DFT results

An In atom (with a share of the trapped electrons; neighbours O at 2.10, 2.12, 2.13 and 2.42 Å; nearest metal In at 2.67 Å; 2.7 Å from the defect) at interstitial H (charge -1; as a hydroxyl; nearest metals Zn at 2.5 Å, Ga at 2.6 Å, Zn at 2.6 Å, Zn at 2.6 Å and In at 2.7 Å) in amorphous indium gallium zinc oxide with an atomic ratio of In:Ga:Zn = 3:1:2 was studied in HSE06 on r²SCAN geometries (remark: such values missed their lab check, which had only other elements; a learned potential made the glass; it may ionize in a larger cell; metals trap two of the electrons, and in HSE06 such forms are almost never as stable as charge +1; includes a lasting rearrangement of the glass), where its quadrupole coupling constant C_Q of ¹¹⁵In equals 305 MHz and its electric field gradient asymmetry parameter equals 0.77.